We ran PET-MAD-S 1.6+D3(BJ) (machine-learned potential) on AlLaTeSe (Pm) (under uniaxial strain of -2.25% in the [010] direction) and found that its volume is 27 Å³ per atom.

When ordered Cs0.75Rb0.25Cl (Im-3m) is calculated with DFT (PBEsol), the calculated band gap is 5.0 eV.

When Pt2Pd2Rh (C2/m) (lattice fixed to that of RhNi2Pt2) is calculated with r2SCAN meta-GGA, the mean distance to the nearest neighbour is 2.644 Å and the mean distance from the Pd site to its 12 nearest neighbours is 2.665 Å.

When Ti2HfS6 (C2/m) is calculated with DFT (PBEsol), the volume is 20 Å³ per atom.